At the r2SCAN level, TaRu7 (space group P-6m2) shows a D$_{calc}$ of 13.13 g cm⁻³, a mean nearest-neighbour distance of 2.644 angstrom, a lattice constant a of 2.730 angstrom, a c-axis lattice parameter of 17.41 angstrom and a mean distance d$_{avg}$ of the 12 nearest atoms from the Ta site of 2.786 angstrom.

At the TASK level, BaAcGaO$_{4}$ (space group I4mm) shows a hole effective mass m$_{h}$* harmonically averaged over directions of 1.305 m_0.

According to mBEEF, SrCaBiBr (space group R3m) has an electron effective mass m* of 0.23 m_0.

According to PBEsol, ullmannite-type IrBiSe has a lowest optical-branch frequency at the BZ center (negative for an imaginary mode) of 78.10 cm-1, an average κ$_{L}$ at 300 K of 13.59 W/(m·K) and an average κ$_{L}$ at 300 K (isotopically pure) of 13.68 W/(m·K).

According to r²SCAN+rVV10, W2S3Te (space group P3m1) (+2% uniaxial strain along [11-20], other dimensions held) has a strain energy of 5.263 meV/atom and a uniaxial stress σ (positive in tension) of 4.162 GPa.

At the LDA level, Ti2GeN (space group R-3m) shows a ΔH$_{f}$ of -1.44 eV atom⁻¹.

According to PET-OMat-S (machine-learned potential), BePbZn$_{2}$S$_{4}$ (space group I$\bar{4}$2m) has a lowest optical-branch frequency at the BZ center (negative for an imaginary mode) of 60.56 cm-1.

At the SevenNet-0 (machine-learned potential) level, ordered RbInSi$_{0.5}$Ge$_{1.5}$O$_{6}$ (space group P1) shows a G$_{Hill}$ of 41.72 GPa, a Hill Young's modulus E$_{H}$ of 107.9 GPa, a ν (Hill average) of 0.293, a v$_{L}$ (polycrystal) of 5.392 km/s, a transverse sound velocity v$_{t}$ of the polycrystalline aggregate of 2.919 km/s and a Debye temperature from elastic constants of 400.3 K.

At the LDA level, YMoO$_{4}$ (space group C2/c) shows a magnetic moment per atom of 0.15 μB/atom.

At the PBEsol level, Sr$_{2}$IrPtN$_{2}$ (space group Pmmm) shows a lowest optical-branch frequency at the BZ center (negative for an imaginary mode) of 62.59 cm-1, a λ of 0.105 and an electron MFP at 300 K of 36.12 nm.

According to SG4, ordered CaS$_{0.5}$Te$_{0.5}$ (space group P4/mmm) (remark: without LO-TO splitting) has a highest Γ-point phonon frequency of 242 cm-1.

According to SevenNet-0 (machine-learned potential), ScFe$_{2}$In (space group Fm$\bar{3}$m) has an elastic stiffness coefficient c$_{11}$ of 98.83 GPa, an elastic stiffness coefficient c$_{12}$ of 106.9 GPa and an elastic stiffness coefficient c$_{44}$ of 4.22 GPa.